Simulation summary

Within LAK on r²SCAN geometries, an O atom (bonded to 2 In, 1 Ga and 1 Zn; 3.83 Å from the defect) at interstitial H (charge -1; as a hydroxyl; nearest metals Zn at 2.3 Å, Ga at 2.3 Å, Ga at 2.5 Å, Ga at 2.6 Å and Zn at 2.9 Å) in amorphous InGaZnO4 (remark: such values missed their lab check; a learned potential made the glass; it may ionize in a larger cell; metals trap two of the electrons, and in HSE06 such forms are almost never as stable as charge +1; the sign means little, as η is near 1) is found to have a quadrupole coupling C_Q of ¹⁷O of 1.87 MHz.